{"compound": "ScAs", "space_group": "Fm-3m", "system": "at 16 GPa", "method": "LDA", "density of states within about 0.2 eV of the Fermi level [states/eV per atom]": 0.130}